{"compound": "a Ge dangling bond (backed by two Si and one Ge) with B in place of the Ge near the interface of SiO2 on relaxed Si0.5Ge0.5(001)", "system": "0.9 Å into the Si0.5Ge0.5 from interface 1", "method": "r2SCAN", "remark": "one site in one model; not checked against measurements", "passivation reaction energy (negative if exothermic) exchanging atoms with α-rhombohedral B and Ge (Fermi level at mid-gap of Si0.5Ge0.5) [eV]": 0.94}